Computed values

Task: estimate the PET-OMat-S (machine-learned potential) result for NbCo2Pt [P4/mmm] (-2% uniaxial strain along [110]).
Answer: atomic volume 13.3 Å³/atom